DFT results

With rev-vdW-DF2, we obtain for the band of the umbrella of CH3 bonded to Si (2 modes per cell) at the reacting site before the step O-H* + SiMe3(NMe2) → O-SiMe3* + HNMe2 on α-cristobalite SiO₂(101) surface with 2.4 trimethylsiloxy and 2.4 OH groups per nm² (in-plane cell area of 1.6 nm²) (remark: such values missed their lab check in r2SCAN+rVV10; one of several forms of this termination) a harmonic wavenumber (intensity-weighted mean) of 1237 cm-1.